Within Boltzmann equation in r²SCAN, Ba2Y2Zn8O13 (P1) is found to have a relative coherence contribution to the lattice thermal conductivity at 300 K (BTE, r2SCAN) of 28.38 %, a max-to-min anisotropy ratio of the phonon thermal conductivity at 300 K from r²SCAN BTE calculations of 1.37, a 300 K lattice thermal conductivity (LTC) in the lowest-κ direction from r2SCAN Boltzmann transport calculations of 1.36 W/mK, a mean ratio of phonon line width to phonon frequency at 300 K (DFT-BTE, r2SCAN) of 3.74 % and an avg. lattice thermal conductivity (LTC) at 300 K with the r2SCAN meta-GGA of 1.63 W/mK.
Within Boltzmann equation in r²SCAN+rVV10, Ca2CdAs2 (Cmc2_1) is found to have a relative coherence contribution to the lattice thermal conductivity at 300 K (BTE, r2SCAN) of 8.00 %, a max-to-min anisotropy ratio of the phonon thermal conductivity at 300 K from r²SCAN BTE calculations of 1.73, a 300 K lattice thermal conductivity (LTC) in the lowest-κ direction from r2SCAN Boltzmann transport calculations of 1.53 W/mK, a mean ratio of phonon line width to phonon frequency at 300 K (DFT-BTE, r2SCAN) of 2.20 % and an average κ_lat (r2SCAN+vdW, 300 K) of 1.99 W/mK.
LiNbO3-type ZnSnO3 (R3c) was studied in Boltzmann equation in r²SCAN, where its relative coherence contribution to the lattice thermal conductivity at 300 K (BTE, r2SCAN) equals 5.00 %, its max-to-min anisotropy ratio of the phonon thermal conductivity at 300 K from r²SCAN BTE calculations equals 1.15, its r2SCAN phonon thermal conductivity κph in the direction of poorest heat conduction at 300 K equals 7.69 W/mK, its mean ratio of phonon line width to phonon frequency at 300 K (DFT-BTE, r2SCAN) equals 2.30 % and its mean κ_lat at T = 300 K obtained by solving the phonon Boltzmann equation with r2SCAN force constants equals 8.07 W/mK.
Within Boltzmann equation in r²SCAN+rVV10, Mg4ZnS5 (R3m) is found to have a relative coherence contribution to the lattice thermal conductivity at 300 K (BTE, r2SCAN) of 1.37 %, a max-to-min anisotropy ratio of the phonon thermal conductivity at 300 K from r²SCAN BTE calculations of 1.91, a 300 K lattice thermal conductivity (LTC) in the lowest-κ direction from r2SCAN Boltzmann transport calculations of 10.66 W/mK, a mean ratio of phonon line width to phonon frequency at 300 K (DFT-BTE, r2SCAN) of 0.93 % and an average κ_lat (r2SCAN+vdW, 300 K) of 17.1 W/mK.
luzonite-type InGa3As4 was studied in Boltzmann equation in r²SCAN+rVV10, where its relative coherence contribution to the lattice thermal conductivity at 300 K (BTE, r2SCAN) equals 1.00 %, its max-to-min anisotropy ratio of the phonon thermal conductivity at 300 K from r²SCAN BTE calculations equals 1.00, its 300 K lattice thermal conductivity (LTC) in the lowest-κ direction from r2SCAN Boltzmann transport calculations equals 24.37 W/mK, its mean ratio of phonon line width to phonon frequency at 300 K (DFT-BTE, r2SCAN) equals 0.70 % and its average κ_lat (r2SCAN+vdW, 300 K) equals 24.4 W/mK.
Within Boltzmann equation in r²SCAN, Lu2TeO6 (P4_2/mnm) is found to have a relative coherence contribution to the lattice thermal conductivity at 300 K (BTE, r2SCAN) of 2.23 %, a mean ratio of phonon line width to phonon frequency at 300 K (DFT-BTE, r2SCAN) of 1.31 % and a mean κ_lat at T = 300 K obtained by solving the phonon Boltzmann equation with r2SCAN force constants of 14.07 W/mK.
Hf7ZrO16 (P1) was studied in Boltzmann equation in r²SCAN, where its relative coherence contribution to the lattice thermal conductivity at 300 K (BTE, r2SCAN) equals 6.85 %, its max-to-min anisotropy ratio of the phonon thermal conductivity at 300 K from r²SCAN BTE calculations equals 1.22, its 300 K lattice thermal conductivity (LTC) in the lowest-κ direction from r2SCAN Boltzmann transport calculations equals 8.24 W/mK, its mean ratio of phonon line width to phonon frequency at 300 K (DFT-BTE, r2SCAN) equals 1.73 % and its avg. lattice thermal conductivity (LTC) at 300 K with the r2SCAN meta-GGA equals 9.13 W/mK.
Within Boltzmann equation in r²SCAN, CaZnTeS (P3m1) is found to have a relative coherence contribution to the lattice thermal conductivity at 300 K (BTE, r2SCAN) of 4.39 %, a max-to-min anisotropy ratio of the phonon thermal conductivity at 300 K from r²SCAN BTE calculations of 3.52, a 300 K lattice thermal conductivity (LTC) in the lowest-κ direction from r2SCAN Boltzmann transport calculations of 0.90 W/mK, a mean ratio of phonon line width to phonon frequency at 300 K (DFT-BTE, r2SCAN) of 4.76 % and an avg. lattice thermal conductivity (LTC) at 300 K with the r2SCAN meta-GGA of 2.41 W/mK.